{"compound": "AgLaCaSi₃", "space_group": "Fmmm", "method": "DFT-r2SCAN", "electrons per atom (filled shells, Si 3p)": 3.2, "band centre from the Fermi level (filled shells, Si 3p) [eV]": -3.15}